First-principles data

| Compound | Symmetry | Method | G [GPa] | Young's modulus (Y) [GPa] |
|---|---|---|---|---|
| Rb12Th6Se19 | P1, #1 | r²SCAN+rVV10 | 14 | 36 |
| Fe4AlGe | C2/m, #12 | r2SCAN meta-GGA | 71 | 184 |